1. m-ZrO2 (111) slab in vacuum (P21/c, 3 cation layers), O → 2 F substitution, 4 per 49 Å² on each side: r2SCAN+rVV10 (remark: not checked against measurements) mean Bader charge of the cations in cation layer 1, counted inward from the surface and averaged over the two faces 2.76 e, mean Bader charge of the cations in cation layer 2, counted inward from the surface and averaged over the two faces 2.67 e
2. m-HfO2 (-101) slab in vacuum (P21/c, 8 cation layers), 35 Å² surface cell, 3 H2O added to each of the top and bottom faces: r2SCAN+rVV10 (remark: not checked against measurements; sensitive to the arrangement of H) average cation Bader charge in cation layer 1 (counted from the surface with the higher vacuum level) 2.67 e, average cation Bader charge in cation layer 2 (counted from the surface with the higher vacuum level) 2.66 e, average cation Bader charge in cation layer 3 (counted from the surface with the higher vacuum level) 2.65 e, average cation Bader charge in cation layer 4 (counted from the surface with the higher vacuum level) 2.65 e, average cation Bader charge in cation layer 5 (counted from the surface with the higher vacuum level) 2.65 e, average cation Bader charge in cation layer 6 (counted from the surface with the higher vacuum level) 2.65 e